Calculated properties

drift-diffusion with the PBEsol/HSE06 barrier run on TiN/HfO2 (2.1 nm)/SiO2 (0.5 nm) gate stack with 1 N in the oxygen plane, 4 Hf in the contact plane and 2 vacancies in the second plane finished: gate threshold voltage = -0.203 V, channel charge density = 16.6 10¹²/cm²
Our DFT code (r2SCAN) run on TiC/HfO2 (2.1 nm)/SiO2 (0.7 nm) gate stack with 3 vacancies in the oxygen plane, 4 vacancies in the contact plane and 4 N in the second plane finished: gate threshold voltage = -0.274 V, log₁₀ of the gate current density Jg = -2.63 A/cm², effective metal work function = 3.94 eV
Our DFT code (r2SCAN) run on TaC/HfO2 (2.6 nm)/SiO2 (0.4 nm) with 1 Y in the cap plane and 2 N in the oxygen plane finished: gate threshold voltage = 0.127 V, log₁₀ of the gate current density Jg = -4.93 A/cm², effective metal work function = 4.33 eV
Our DFT code (r2SCAN) run on NbN on 1.8 nm HfO2 and 1 nm SiO2, cap plane with 1 Sc, oxygen plane with 1 C and 2 N, second plane with 2 vacant finished: gate threshold voltage = -0.0659 V, log₁₀ of the gate current density Jg = -4.05 A/cm², effective metal work function = 4.16 eV
Our DFT code (LDA) run on HfN gate on the HfO2/SiO2 dielectric bilayer (1.8 nm/0.7 nm) with 3 O-plane and 4 contact-plane sites unoccupied and a cap plane containing 1 aluminum and 1 yttrium atoms finished: gate threshold voltage = 0.131 V, log₁₀ of the gate current density Jg = -3.15 A/cm², effective metal work function = 4.34 eV, work of separation per unit area = 7.98 J/m^2
VASP (PBE) run on MoC gate electrode on 2.2-nm-thick HfO2 and 1-nm-thick SiO2 with a capping plane containing 2 Sc and a contact plane containing 4 Ti finished: gate threshold voltage = -0.409 V, log₁₀ of the gate current density Jg = -3.94 A/cm², effective metal work function = 3.82 eV
drift-diffusion with the PBEsol/HSE06 barrier run on ZrN on 1.8 nm HfO2 and 0.7 nm SiO2, cap plane with 1 Ti, oxygen plane with 3 vacant, contact plane with 4 vacant finished: gate threshold voltage = -0.0232 V, channel charge density = 11.5 10¹²/cm²
Our DFT code (PBE) run on VN on 2.1 nm HfO2 and 0.7 nm SiO2, cap plane with 1 Ga, oxygen plane with 3 vacant, contact plane with 4 vacant finished: gate threshold voltage = 0.387 V, log₁₀ of the gate current density Jg = -5.72 A/cm², channel charge density = 4.33 10¹²/cm², effective metal work function = 4.60 eV, work of separation per unit area = 7.57 J/m^2
VASP (PBE) run on WC/HfO2 (2.3 nm)/SiO2 (0.5 nm) with 1 Y in the cap plane and 3 N in the oxygen plane finished: gate threshold voltage = 0.419 V, log₁₀ of the gate current density Jg = -5.62 A/cm², effective metal work function = 4.62 eV